With r2SCAN+rVV10, we obtain for LiGa2SbSe2 (space group I-4m2) a net magnetization of 0.00 μB/atom.

With r2SCAN, we obtain for KAlTe2 (space group I-42d) a calculated density of 3.67 g cm⁻³ and an atomisation energy per atom of 3.18 eV atom⁻¹.

Calculations on SrTl2 (space group P63/mmc, no. 194) with r2SCAN yield an ω_log (r2SCAN) of 6.6 meV and a λ⟨ω²⟩ (r2SCAN) of 17 meV².

Calculations on SrCaSi2N4 (space group I-4, no. 82) (gap: HSE06, wavelength: 589, thickness: 500) with an independent-particle absorption spectrum (r2SCAN, shifted to HSE06's gap) yield a νd of 33.5.

With r2SCAN+rVV10, we obtain for KNaTiO3 (space group Cmcm, no. 63) a ΔHf of -2.71 eV atom⁻¹.

With r2SCAN, we obtain for CsBrF2 (space group P4/mmm) a ΔHf of -1.87 eV atom⁻¹.

Calculations on SrTmPb (space group I4/mmm, no. 139) with r2SCAN (remark: 4f moments left out) yield a net magnetization of 0.00 μB/atom.

Calculations on ZrI (space group R-3m) with r2SCAN+rVV10 yield a width of the spectral range with hyperbolic behavior of 0.00 eV, a chroma C* of 6, a CIELAB L* of 70, a CIE a* of -3, a b* value of -6 and a fraction of incident solar radiation absorbed by a flat surface of 64 %.

Calculations on RbTlCl2 (space group Fm-3m) with r2SCAN+rVV10 yield a static dielectric constant ε0 of 16.2.

Calculations on Cd3Se2Br2 (space group Pmc21, no. 26) with r2SCAN+D4 yield a calculated density of 4.99 g cm⁻³.

With r2SCAN+rVV10, we obtain for Ca2Tl9N (space group P-3m1, no. 164) a ΔHf of -0.27 eV atom⁻¹.

With HSE06, we obtain for K2NiTe (space group Cmcm, no. 63) a theoretical bandgap of 0.89 eV.

Calculations on K2BiCuCl6 (space group R3, no. 146) with r2SCAN+rVV10 yield a static dielectric constant ε0 of 7.2.

Calculations on Cs2InBiH2 (space group Imm2, no. 44) with r2SCAN+rVV10 yield a calculated density of 5.34 g cm⁻³, an energy relative to competing phases of -43 meV atom⁻¹ and an atomisation energy per atom of 2.31 eV atom⁻¹.

With r2SCAN+rVV10, we obtain for YSiBr (space group P-3m1, no. 164) a ΔHf of -1.38 eV atom⁻¹.

With r2SCAN, we obtain for KAg3S2 (space group P-3m1, no. 164) a cell volume per atom of 27.4 Å³/atom.

With r2SCAN, we obtain for La3O3(BO3) (space group Cmc21, no. 36) a max. k_t² of 0.3 %, a piezoelectric charge coefficient d33 along the direction of its maximum of 3.6 pC/N, a highest longitudinal piezoelectric stress constant of 0.30 C/m², a maximum e31,f of 0.32 C/m², a maximum piezoelectric voltage constant g33 of 19.2 mV m/N and a max. harvester FoM e31,f²/ε of 0.6 GPa.

With HSE06, we obtain for LiAgNb2O6 (space group Cc) a theoretical bandgap of 3.11 eV.

With r2SCAN, we obtain for Pb2(BO3)I (space group P321, no. 150) a ΔHf of -1.72 eV atom⁻¹.

Calculations on Sr2PdSiC6 (space group P-6m2, no. 187) (wavelength: 633, thickness: 10) with PBEsol yield a smallest principal plasma frequency ħω_p of 1.00 eV, a principal plasma energy ratio ħω_p,mid/ħω_p,max of 1, an optical reflectance for 633 nm light of 64 %, a negative of the ratio of the real to the imaginary part of the permittivity at 633 nm of 0.99, a CIELAB L* of 78 and a CIE a* of 2.

With r2SCAN+rVV10, we obtain for CaMgSn (space group Pnma) a calculated density of 3.80 g cm⁻³, an energy relative to competing phases of -88 meV atom⁻¹, an atomisation energy per atom of 3.16 eV atom⁻¹ and a density of states at the Fermi level of 0.04 per eV per atom.

With an independent-particle absorption spectrum (r2SCAN+rVV10, shifted to HSE06's gap), we obtain for K4ZnP2 (space group R-3m, no. 166) (remark: by direct transitions alone, 0.79 eV above the indirect gap) a photon energy at α = 1 × 10⁴ cm⁻¹ of 2.47 eV.

Calculations on Os2Au3Al3 (space group P4/mmm, no. 123) with r2SCAN yield a cell volume per atom of 15.1 Å³/atom.

Calculations on TiMo2Sn (space group P42/mmc, no. 131) with r2SCAN yield a cell volume per atom of 16.7 Å³/atom.